DFT results

film of ferroelectric orthorhombic HfO₂(100) on ScN(100); r2SCAN+rVV10; work of separation W_sep: 1.89 J/m2; shortest distance across the interface: 2.04 Å; interface dipole Δ: 1.90 eV
film of CrB(010) on ZnCl₂(010); r2SCAN+rVV10 (remark: this method failed a lab check: work of separation); work of separation W_sep: 1.37 J/m2